{"formula": "Ti2Se3", "sg": "R-3", "case": "V(Ti)[0] defect (site 2 of 3), 30-site supercell", "xc": "DFT-PBEsol", "density of electronic states g(E) within roughly 0.4 eV on either side of the Fermi level [states/eV per atom]": 0.548}
{"formula": "In2Se", "sg": "Cmcm", "case": "(001) surface, 12.0 Å film", "xc": "DFT-r2SCAN", "surface formation energy [J m⁻²]": 0.20}
{"formula": "YSc2Ni3 (110) surface", "sg": "P4/mmm", "case": "slab thickness = 9.0 Å", "xc": "PET-OMat-S (machine-learned potential)", "surface formation energy [J m⁻²]": 1.04}
{"formula": "CrRu3", "sg": "P6_3/mmc", "xc": "SevenNet-l3i5 (machine-learned potential)", "formation energy from the elements [eV atom⁻¹]": 0.01}
{"formula": "Mn3Fe", "case": "thin (0001)-oriented layer, thickness ≈ 12 Å, indexed as {0001} in the underlying hexagonal cell", "xc": "DFT-PBEsol", "density of electronic states g(E) within roughly 0.2 eV on either side of the Fermi level [states/eV per atom]": 1.098}
{"formula": "Hf4CoBi2", "sg": "I4/mcm", "xc": "DFT-PBEsol", "density of electronic states g(E) within roughly 0.4 eV on either side of the Fermi level [states/eV per atom]": 0.757, "G_H [GPa]": 56.30, "Hill-averaged Young's modulus [GPa]": 140.4, "c11 [GPa]": 156.4, "c12 [GPa]": 49.41, "c13 [GPa]": 56.90}
{"formula": "PdTaF6", "sg": "C2/m", "case": "isolated sheet, 1L", "xc": "PET-MAD-S 1.6 (machine-learned potential)", "remark": "doubtful: it includes the strain energy of another functional's geometry", "formation energy from the elements [eV atom⁻¹]": -2.70}
{"formula": "Ba4Mo2SO7", "sg": "C2/m", "xc": "DFT-PBEsol", "bulk modulus [GPa]": 113}
{"formula": "Ti2RuSi2", "sg": "P4/mbm", "case": "(100) surface, 6.1 Å film", "xc": "PET-MAD-S 1.6 (machine-learned potential)", "surface formation energy [J m⁻²]": 2.50}
{"formula": "Ta4MoWCo10", "sg": "Fmmm", "xc": "DFT-r2SCAN", "formation energy from the elements [eV atom⁻¹]": 0.02}
{"formula": "CoPt4", "sg": "I4/mmm", "xc": "DFT (LDA)", "density of electronic states g(E) within roughly 0.4 eV on either side of the Fermi level [states/eV per atom]": 1.353, "spin polarisation near the Fermi level [%]": -16.14, "largest local spin magnetic moment μ_spin [μB]": 1.869}
{"formula": "MgZnO2", "sg": "C222", "case": "neutral Mg vacancy (site 2 of 2), 24-atom cell, from the pure elements", "xc": "LAK", "remark": "doubtful: it includes the strain energy of another functional's geometry", "energy of formation [eV]": 8.62}